Computed values

Compound; Symmetry; Method; E_form [eV/atom]
CrF7Sn; P2/c, monoclinic; r2SCAN+U+rVV10; -2.80
Ca2Cu5N3; Pmm2, orthorhombic; r2SCAN; -0.35
Ir2O6Si; Pnma, orthorhombic; r2SCAN; -1.42
OSe2Ti2; P63/m, hexagonal; r2SCAN+rVV10; -1.95
Ga2O3Ta; Pc, monoclinic; r2SCAN; -2.04
BeFe2H2Hf2Si; C2/m, monoclinic; PBEsol; -0.43
ZnGa2SiS6; Fdd2; r2SCAN+rVV10; -0.83
CdHoMnO6Sc; P-1, triclinic; r2SCAN+U; -2.84
Ba3Mo2As4; Pnma; r2SCAN; -0.83
AlNb2ScTe6; P-3m1, trigonal; r2SCAN+rVV10; -0.59
Ga2O2Zn; P63/mmc, hexagonal; r2SCAN; -1.05
Ba2AgTaO5; Cmmm; r2SCAN; -2.69
MnSb2Se5; P21/m, monoclinic; HSE06+D3; -0.37
CrTiO4; I-4; r2SCAN+U; -2.64
FTeV; P42/mmc, tetragonal; r2SCAN+rVV10; -1.70
CuFeO5Rh2; P-6m2, hexagonal; r2SCAN+U; -1.10